| Formula | Space group | Case | experiment | Theory | Remark | Result |
|---|---|---|---|---|---|---|
| BiCoRuO₆ | P312, no. 149 | - | - | r²SCAN | - | Curie temperature 160 K; mean field temperature 181 K; Curie Weiss temperature 181 K; magnon bandwidth 62 meV; spin wave stiffness 366 meV Å²; exchange stiffness 2.9 pJ/m |
| amorphous Sb27In9Se54S10 | - | - | - | r²SCAN | - | static dielectric constant 21.548 |
| KAgO | I4/mmm, no. 139 | native K interstitial, growth conditions most conducive to defect formation | - | r2SCAN with HSE06 band edges | - | formation energy with Fermi level at valence band top (charge +1) -0.76 eV |
| Sc₆RhAs₂ | P-62m, no. 189 | - | - | r²SCAN | - | spin wave stiffness 624 meV Å²; exchange stiffness 5.2 pJ/m |
| YZr₂Co₉ | R3m, no. 160 | - | - | r2SCAN + spin-orbit coupling | - | orbital moments (spins along c, Y) -0.018 μB; orbital moments (spins along a, Y) -0.015 μB |
| Cs9GaO4 | I4/mcm | - | - | r2SCAN+rVV10 | - | band centre from the valence band top (filled shells, O 2p) -2.98 eV |
| C11H13BrN2O2S2 | P-1 | - | - | r2SCAN+rVV10 shifted to the HSE06 gap | - | Abbe number 5.7 |
| Ca₃Ge₃Mo₂O₁₂ | Ia-3d, no. 230 | T/K = 600 | - | r2SCAN+U | - | median free path (heat carriers) 18 nm; median speed (heat carriers) 3.4 km/s; median lifetime (heat carriers) 4.8 ps |
| BaAgAs | P6₃/mmc, no. 194 | native Ag interstitial | - | DD-RSH-CAM | further charges may be stable | transition level above valence band (+1/-1) 0.41 eV; transition level below conduction band (+1/-1) 0.29 eV |
| I-42d MgGeP₂ (101)/I-42d MgGeAs₂ (101) stack, coincidence cell 2 | - | - | - | r2SCAN+rVV10 | this method missed its lab check | valence offset (film less substrate) -0.51 eV; conduction offset (film less substrate) -0.04 eV |
| YZrFe₄Si₄ | P4/mmm, no. 123 | - | - | r²SCAN | - | Curie temperature 940 K |
| Ti₄TaIr | C2/m, no. 12 | - | - | r²SCAN | - | field gradient's asymmetry (Ta) 0.38; field gradient Vzz (Ir) 6.78 ×10²¹ V/m²; field gradient's asymmetry (Ir) 0.58 |
| Cu2HgMnSe4 | I-42m | - | - | r²SCAN | - | field gradient Vzz (Hg) 0.25 ×10²¹ V/m²; field gradient's asymmetry (Hg) 0.00 |
| K₃Mn₂Cl₂F₅ | I4/mmm, no. 139 | - | - | r2SCAN + spin-orbit coupling | - | orbital moments (spins along c, Mn) 0.002 μB; orbital moments (spins along [1 −1 0], Mn) 0.003 μB |
| BaMgO2 | P4/nmm | K on Ba's site, in the growth that favours it most | - | r2SCAN with HSE06 band edges | further charges may be stable | formation energy with Fermi level in mid gap -0.58 eV |
| Y2Pt4AuGe3 | P-4m2 | 197Au Mössbauer spectrum | - | r²SCAN | - | quadrupole splitting (Au) -1.66 mm/s; field gradient Vzz (Au) -15.7 ×10²¹ V/m²; field gradient's asymmetry (Au) 0.00 |
| FeTaO₄ | Pbcn, no. 60 | - | FeTaO4 (P42/mnm): Curie-Weiss temperature = -456 K | r²SCAN | - | mean field temperature 399 K; Curie Weiss temperature -427 K; magnon bandwidth 44 meV; fastest magnon speed 19 km/s; slowest magnon speed 2.7 km/s |
| ZrAuZn2 | Cmcm | 197Au Mössbauer spectrum | - | r²SCAN | - | quadrupole splitting (Au) 1.25 mm/s; field gradient Vzz (Au) 11.2 ×10²¹ V/m²; field gradient's asymmetry (Au) 0.59 |
| AcThPt2 | R-3m | - | - | r²SCAN | - | field gradient Vzz (Pt) -0.19 ×10²¹ V/m²; field gradient's asymmetry (Pt) 0.00 |
| P6₃/mmc CuS (0001) on P-4m2 InGaSb₂ (112) [zincblende (110)] | - | - | - | r2SCAN+rVV10 | - | shortest distance across 2.37 Å |
| quadruple perovskite SrCu₃Sn₄O₁₂ | - | T/K = 300 | - | r²SCAN | - | frequency below which heat is carried in 100 nm grains (50%) 100 cm-1; frequency below which heat is carried in 100 nm grains (90%) 224 cm-1 |
| NiPdPtGa | F-43m | - | - | r2SCAN + spin-orbit coupling | - | orbital moments (spins along [1 −1 1], Ni) 0.046 μB; orbital moments (spins along [110], Ni) 0.042 μB |
| Nb₂Sb₂S₇ | Imm2, no. 44 | - | - | r2SCAN+rVV10 shifted to the HSE06 gap | - | direct absorption at 589 nm 16 per μm |
| Mg6IrZn12 | R-3 | - | - | r²SCAN | - | quadrupole coupling size (Ir) 178 MHz; highest NQR line (Ir) 89.1 MHz |
| CoMnWO₆ | P-31c, no. 163 | - | - | r²SCAN | - | Curie temperature 144 K; mean field temperature 204 K; Curie Weiss temperature -231 K; magnon bandwidth 39 meV |
| WTe₂ | P-6m2, no. 187 | - | - | r2SCAN + spin-orbit coupling | The undoped crystal's own electrons and holes change the coefficient by 10 μV/K or more up to 10¹⁹ per cm³ at 900 K, and the second set's often at heavier doping and lower temperature too. Those values hang on the gap, and on giving electrons and holes the same relaxation time. r2SCAN usually makes a gap too narrow. HSE06 gives these bands a gap of 0.97 eV | undoped conductivity over relaxation time (c, 600 K) 0.0011 ×10¹⁸ per Ω m s; undoped conductivity over relaxation time (c, 900 K) 0.023 ×10¹⁸ per Ω m s |
| K₂TiO₃ | Cmcm, no. 63 | Al dopant on a Ti site, growth conditions most conducive to defect formation | - | r2SCAN with HSE06 band edges | - | formation energy with Fermi level at valence band top (charge 0) 1.86 eV |
| ScNbCo₂ | P4/mmm, no. 123 | - | - | r2SCAN + spin-orbit coupling | - | orbital moments (spins along a, Sc) -0.008 μB; orbital moments (spins along a, Nb) 0.010 μB |
| NaInTe | Cmcm | - | - | r2SCAN shifted to the HSE06 gap + spin-orbit coupling | - | onset of direct absorption at 10 per μm 1.05 eV; direct absorption at 589 nm 11 per μm |
| ordered Ga₀.₇₅Al₀.₂₅N | Cm, no. 8 | - | - | r²SCAN | - | rms displacement at 298 K (Ga, a) 0.057 Å; rms displacement at 298 K (Ga, b) 0.056 Å; rms displacement at 298 K (Ga, c) 0.056 Å; rms displacement at 298 K (Al, a) 0.058 Å; rms displacement at 298 K (Al, b) 0.056 Å; rms displacement at 298 K (Al, c) 0.056 Å |
| LaIrC2 | Amm2 | - | - | r²SCAN | - | field gradient Vzz (Ir) 67.2 ×10²¹ V/m²; field gradient's asymmetry (Ir) 0.09 |
| Au2BiTe | R-3m | 197Au Mössbauer spectrum | - | r2SCAN+rVV10 | - | quadrupole splitting (Au) 0.19 mm/s; field gradient Vzz (Au) 1.83 ×10²¹ V/m²; field gradient's asymmetry (Au) 0.00 |